Within r2SCAN+rVV10, a surface Al atom (bonded to 6 Ni and 4 Al, and to Cl of the adsorbate; level with the adsorbate-free surface's top heavy atom; one of 2 alike) beside reacted SiH3Cl (split into SiH3 (on Ni) and Cl (on Al and Ni)) on bare NiAl (110) substrate (coverage 1.08 per nm²) (remark: other products may be lower) is found to have a smallest bonded Al–Ni distance of 2.44 Å, a longest Al–Ni bond of 2.57 Å, a shortest Al–Al bond of 2.81 Å, a longest Al–Al bond length of 2.93 Å and a length of the Al-Cl bond to the adsorbed species of 2.50 Å.